Computed values

[r2SCAN+U] Mn₄Nd₈Ba₅O₂₁ in I4/m, T/K = 300: median free path (heat carriers) = 2.1 nm, median speed (heat carriers) = 2.1 km/s, median lifetime (heat carriers) = 1.2 ps
[r²SCAN] SnZnAsP in I2₁2₁2₁, T/K = 300: median free path (heat carriers) = 700 nm, median speed (heat carriers) = 2.6 km/s, median lifetime (heat carriers) = 250 ps
[r²SCAN] AlSc₂YS₆ in R3, T/K = 600: median free path (heat carriers) = 22 nm, median speed (heat carriers) = 3.1 km/s, median lifetime (heat carriers) = 5.4 ps
[r²SCAN] ScBiCa₂O₆ in P2₁/c, T/K = 600: median free path (heat carriers) = 18 nm, median speed (heat carriers) = 3.3 km/s, median lifetime (heat carriers) = 3.9 ps
[r²SCAN] BaLaZrN3 in P21/m, at 300 K: median free path (heat carriers) = 23 nm, median speed (heat carriers) = 2.5 km/s, median lifetime (heat carriers) = 7.9 ps
[r²SCAN] CaPtGeO6 in P-31c, at 300 K: median free path (heat carriers) = 35 nm, median speed (heat carriers) = 2.9 km/s, median lifetime (heat carriers) = 12 ps
[r²SCAN] LiRb₂PO₄ in Cmc2₁, T/K = 300: median free path (heat carriers) = 7.9 nm, median speed (heat carriers) = 1.9 km/s, median lifetime (heat carriers) = 3.6 ps
[r²SCAN] Ni₇CoSi₈ in P1̄, T/K = 300: median free path (heat carriers) = 44 nm, median speed (heat carriers) = 4.1 km/s, median lifetime (heat carriers) = 9.9 ps
[r²SCAN] Li₂HfF₆ (lithium hexafluorohafnate) in P3̄1m, T/K = 300: median free path (heat carriers) = 9.2 nm, median speed (heat carriers) = 2.4 km/s, median lifetime (heat carriers) = 4.1 ps
[r²SCAN] Al₂BaTeO₆ in C2/c, T/K = 300: median free path (heat carriers) = 19 nm, median speed (heat carriers) = 2.7 km/s, median lifetime (heat carriers) = 7.6 ps
[r²SCAN] PtCa₆O₈ in Fm3̄m, T/K = 300: median free path (heat carriers) = 67 nm, median speed (heat carriers) = 3.4 km/s, median lifetime (heat carriers) = 19 ps
[r2SCAN+rVV10] BaLa2S4 in Pnma, at 300 K: median free path (heat carriers) = 26 nm, median speed (heat carriers) = 2.2 km/s, median lifetime (heat carriers) = 11 ps
[r²SCAN] PtBa₄O₆ in R3̄c, T/K = 600: median free path (heat carriers) = 9.1 nm, median speed (heat carriers) = 2.0 km/s, median lifetime (heat carriers) = 4.4 ps
[r²SCAN] CdAg₂SiSe₂S₂ in Fmm2, T/K = 300: median free path (heat carriers) = 9.6 nm, median speed (heat carriers) = 1.3 km/s, median lifetime (heat carriers) = 6.0 ps
[r²SCAN] Cu2CdGeTeS3 in Cm, at 300 K: median free path (heat carriers) = 130 nm, median speed (heat carriers) = 2.2 km/s, median lifetime (heat carriers) = 42 ps
[r²SCAN] MgSiO₃ (magnesium metasilicate) in Pbca, T/K = 600: median free path (heat carriers) = 11 nm, median speed (heat carriers) = 4.2 km/s, median lifetime (heat carriers) = 2.5 ps